Simulation summary

CdHg4SeSTe3 [Pm]
functional: HSE06
remark: doubtful: it includes the strain energy of another functional's geometry
mixing energy relative to CdHg4Se2Te3 and CdHg4S2Te3 in the R3m structure: 0.162 meV per atom